Computed values

CHGNet 0.3.0 (machine-learned potential) predicts that a sheet of GaTe has a mean 2D Young's modulus of 15.73 N/m.
PET-OMat-S (machine-learned potential) gives a sheet of TiSe2 a mean 2D Young's modulus of 55.78 N/m.
DFT-PBE gives a two-dimensional (2D) nanosheet of InTe a mean 2D Young's modulus of 19.95 N/m.
RPBE gives a two-dimensional (2D) nanosheet of BSb a mean 2D Young's modulus of 85.17 N/m.